Computed values

crystal; symmetry; case; theory; result
RuPd2NiGe2; P4/nmm; (100) surface, 7.3 Å film; PBEsol; "avg. NN distance r_NN 2.437 angstrom; z_max − z_min of the slab's atomic positions 5.921 angstrom; shortest interatomic contact 2.342 angstrom"
monoclinic As₂Te₃; #12; atomically thin sheet, 3L; PBE+D3(BJ); "avg. NN distance r_NN 2.742 angstrom; thickness t measured between outermost atomic centres 20.23 angstrom; mean interlayer distance 7.012 angstrom"
cubic AlN (001) surface; #225; 8.1 Å slab; PBEsol; "avg. NN distance r_NN 2.016 angstrom; z_max − z_min of the slab's atomic positions 6.171 angstrom; shortest interatomic contact 2.003 angstrom"
TaAs; -; (100)-oriented slab, t ≈ 9 Å, outermost As atoms replaced with Si; PBE; "avg. NN distance r_NN 2.567 angstrom; thickness t measured between outermost atomic centres 6.985 angstrom; nearest-neighbour distance from a substitution site to the rest of the slab 2.501 angstrom"
monoclinic RuIr₅ (010) surface; #12; 8.1 Å slab; LDA; "avg. NN distance r_NN 2.581 angstrom; z_max − z_min of the slab's atomic positions 6.479 angstrom; shortest interatomic contact 2.558 angstrom"
orthorhombic Ga₂AlSbAs₂ (010) surface; #44; 8.3 Å slab; PBEsol; "avg. NN distance r_NN 2.486 angstrom; z_max − z_min of the slab's atomic positions 6.834 angstrom; shortest interatomic contact 2.437 angstrom"
monoclinic CsInSe₃ (010) surface; #14; 11.8 Å slab; PBEsol; "avg. NN distance r_NN 2.708 angstrom; z_max − z_min of the slab's atomic positions 10.68 angstrom; shortest interatomic contact 2.384 angstrom"
hexagonal HfVN₂ (11-20) surface; #187; 7.3 Å slab; PBEsol; "avg. NN distance r_NN 2.024 angstrom; z_max − z_min of the slab's atomic positions 6.020 angstrom; shortest interatomic contact 1.900 angstrom"
trigonal ordered CdS₀.₅Se₀.₅ (11-20) surface; #156; 6.4 Å slab; PBE; "avg. NN distance r_NN 2.538 angstrom; z_max − z_min of the slab's atomic positions 4.715 angstrom; shortest interatomic contact 2.472 angstrom"
hexagonal InS; #194; atomically thin sheet, 3L; PBE+D3(BJ); "avg. NN distance r_NN 2.529 angstrom; thickness t measured between outermost atomic centres 21.34 angstrom; mean interlayer distance 8.085 angstrom"
rhombohedral InGaAsBi (11-20) surface; #160; 8.8 Å slab; r²SCAN; "avg. NN distance r_NN 2.564 angstrom; z_max − z_min of the slab's atomic positions 7.432 angstrom; shortest interatomic contact 2.420 angstrom"
orthorhombic In₃Al₂As₂Sb₃ (100) surface; #44; 6.7 Å slab; PBE; "avg. NN distance r_NN 2.675 angstrom; z_max − z_min of the slab's atomic positions 5.267 angstrom; shortest interatomic contact 2.473 angstrom"
zincblende InBi (110) surface; -; 14.2 Å slab; PBEsol; "avg. NN distance r_NN 2.893 angstrom; z_max − z_min of the slab's atomic positions 12.52 angstrom; shortest interatomic contact 2.882 angstrom"
rhombohedral CsKPtCl₃Br₃ (11-20) surface; #160; 11.2 Å slab; PBE; "avg. NN distance r_NN 2.655 angstrom; z_max − z_min of the slab's atomic positions 10.85 angstrom; shortest interatomic contact 2.358 angstrom"
monoclinic BiSb₅Se₃Te₆; #8; atomically thin sheet, 2L; PBE+D3(BJ); "avg. NN distance r_NN 2.984 angstrom; thickness t measured between outermost atomic centres 17.05 angstrom; mean interlayer distance 9.900 angstrom"
C49 ZrSi₂ (001) surface; -; 3.7 Å slab; PBE; "avg. NN distance r_NN 2.494 angstrom; z_max − z_min of the slab's atomic positions 2.110 angstrom; shortest interatomic contact 2.354 angstrom"
monoclinic HfO₂ (001) surface; #14; 10.3 Å slab; PBEsol; "avg. NN distance r_NN 2.019 angstrom; z_max − z_min of the slab's atomic positions 9.951 angstrom; shortest interatomic contact 1.957 angstrom"
rhombohedral ZrC (11-20) surface; #160; 6.6 Å slab; PBE; "avg. NN distance r_NN 2.160 angstrom; z_max − z_min of the slab's atomic positions 4.883 angstrom; shortest interatomic contact 2.092 angstrom"
monoclinic InGaAl₂P₄ (010) surface; #8; 3.9 Å slab; PBEsol; "avg. NN distance r_NN 2.318 angstrom; z_max − z_min of the slab's atomic positions 2.583 angstrom; shortest interatomic contact 2.281 angstrom"
rhombohedral CoAl (10-11) surface; #166; 9.3 Å slab; PBE; "avg. NN distance r_NN 2.429 angstrom; z_max − z_min of the slab's atomic positions 8.816 angstrom; shortest interatomic contact 2.402 angstrom"
CoFe; -; (001)-oriented slab, film thickness ~8 Å, {110}-oriented with respect to the parent cubic axes, Ru in place of the outermost Fe; PBEsol; "avg. NN distance r_NN 2.404 angstrom; thickness t measured between outermost atomic centres 6.186 angstrom; nearest-neighbour distance from a substitution site to the rest of the slab 2.536 angstrom"
monoclinic ordered Ge₀.₅Si₀.₅O₂ (001) surface; #13; 7.0 Å slab; r²SCAN; "avg. NN distance r_NN 1.699 angstrom; z_max − z_min of the slab's atomic positions 6.484 angstrom; shortest interatomic contact 1.628 angstrom"
orthorhombic YTe₃; #63; atomically thin sheet, 1L nanosheet; PBE+D3(BJ); "avg. NN distance r_NN 3.096 angstrom; thickness t measured between outermost atomic centres 9.039 angstrom; a 4.290 angstrom"
Bi; -; (11-20)-oriented slab, t ≈ 12 Å, outermost Bi atoms replaced with Sb; PBE; "avg. NN distance r_NN 2.920 angstrom; thickness t measured between outermost atomic centres 8.589 angstrom; nearest-neighbour distance from a substitution site to the rest of the slab 3.085 angstrom"